Calculated properties

Compound	Case	Functional	Remark	per-cell infrared absorption intensity for light polarized normal to the surface [km/mol]
bare Mo(110)	band of the in-plane vibration of H bonded to three Mo (the lower in wavenumber of 2 such; one mode per cell) at the reacting site before the step OMe* + H* → MeOH (earlier: MeOH dissociates at a bond to H), 1.1 nm² cell	PBEsol	not checked against measurements	0.0
α-cristobalite SiO$_{2}$(101) surface with 4.9 single silanol groups per nm²	band of the rock of CH3 bonded to N (the 3rd highest in wavenumber of 3 such; 3 modes per cell) at the reacting site after the step O-Mo(NMe2)3* → O-MoH(NMe2)2* + MeN=CH2 (earlier: Mo(NMe2)4 binds at O-H and loses NMe2 as HNMe2), A$_{cell}$ = 1.6 nm²	PBEsol	not checked against measurements; the product may have lower forms	19
clean W(110) surface	band of the antisymmetric C-H stretch of CH3 bonded to C (2 modes per cell) at the reacting site after the step EtSH → SEt* + H* (EtSH dissociates at a bond to H), A$_{cell}$ = 1.1 nm²	r²SCAN+rVV10	not checked against measurements; the product may have lower forms	6.2
otherwise H-covered Si(110)	band of the bend of SiH bonded to Ge and two Si (mixed with the bend of SiH bonded to three Si; 2 modes per cell) beside the reacting site before the step SiH2Cl2(g) → SiH2Cl* + Cl* (at two bonded surface atoms (bare Si and bare Ge)), 1.3 nm² cell	rev-vdW-DF2	not checked against measurements	1.9
a-InGaZnO$_{4}$ with 6.9 surface OH sites per nm²	band of the rock of CH3 bonded to Ga (2 modes per cell) at the reacting site after the step O-GaMe2* + H2O → O-GaMe(OH)* + CH4 (earlier: GaMe3 binds at O-H and loses Me as CH4), A$_{cell}$ = 1.2 nm²	PBEsol	not checked against measurements; one small patch, and a learned potential made the glass; the product may have lower forms	10
bare InAs(110)	band of the rock of CH3 bonded to Si (mixed with the antisymmetric Si-C stretch of CH3 bonded to Si; the 2nd highest in wavenumber of 3 such; 2 modes per cell) at the reacting site after the step SiMe3(NMe2) → SiMe3* + NMe2*, A$_{cell}$ = 1.6 nm²	r²SCAN+rVV10	not checked against measurements; the product may have lower forms	1.1
pristine (0001) face of beta-Si$_{3}$N$_{4}$	band of the antisymmetric deformation of CH3 bonded to two Si (the lower in wavenumber of 2 such; one mode per cell) at the reacting site after the step SiMe3(NMe2) → SiMe3* + NMe2*, A$_{cell}$ = 1.5 nm²	r²SCAN+rVV10	not checked against measurements; the product may have lower forms	1.7
saturated AlN(10-10) with one Al–OH bond per topmost Al and one N–H bond per topmost N	band of the Al-O stretch of OH bonded to Al (2 modes per cell) at the reacting site after the step O-H* + MoO2Cl2 → O-MoO2Cl* + HCl, A$_{cell}$ = 0.9 nm²	PBEsol	not checked against measurements; the product may have lower forms	50